DFT results

C vacancy near the interface of nitrided SiO2 on the polar faces of 4H-SiC, 0.8 Å into the 4H-SiC from interface 2, the C face, (000-1), of 4H-SiC against nitrided SiO2, at a site bonded to 1 O + 3 Si by HISS (remark: one site in one model; one charge is only metastable; the same calculation in HSE06 missed its lab check) => defect level (0/-1) above E_V of 4H-SiC 3.75 eV, defect level (-1/-2) above E_V of 4H-SiC 3.91 eV